First-principles data

PET-MAD-S 1.6 (machine-learned potential) run on Mg3Se2Te (Imm2) finished: lowest optical phonon at the zone centre (negative if imaginary) = 59.55 cm⁻¹
vdW-DF3-opt1 run on GaB3Sb3As (Pmm2, No. 25) finished: volume = 19.2 Å³ per atom
HSE12 run on Ga4NP3 (Amm2) finished: theoretical band gap = 0.22 eV
PBEsol run on Hf-Ru-Co-Ga compound HfRuCoGa (F-43m, No. 216) (remark: without LO-TO splitting) finished: highest zone-center phonon frequency = 225 cm⁻¹
HSE06 run on Zr3Ti6CN2 (C2/m, No. 12) finished: lowest optical phonon at the zone centre (negative if imaginary) = 122.5 cm⁻¹
optPBE-vdW run on molybdenum cobalt boride (Mo2CoB2) (Immm, No. 71) (remark: doubtful: it includes the strain energy of another functional's geometry) finished: formation energy = -0.45 eV per atom
PBEsol run on molybdenum indium gallium oxide (Mo2InGaO6) (Pm, No. 6) finished: formation energy = -1.48 eV per atom
PET-OMat-S (machine-learned potential) run on Zr4PtGa (I422) finished: formation energy = -0.59 eV per atom